With CCSD(T)//ωB97X-D3(BJ), we obtain for ion-pair production in the gas phase (e + CrO2F → CrOF⁺ + O⁻ + e) (remark: not checked against measurements; some of this molecule's thresholds have a large triples correction; spin-contaminated) a thermochemical onset at 0 K of 12.72 eV.

Calculations on Ni diffusing by the vacancy mechanism in hexagonal Re (rhenium) (P6_3/mmc, #194) (substitutional on the Re site, paired with V_Re) with optB86b-vdW on r2SCAN geometries (remark: the same calculation in r2SCAN missed its lab check on differences between solutes) yield a Q with thermal equilibrium vacancies of 5.10 eV and a Q at fixed vacancy concentration of 1.76 eV.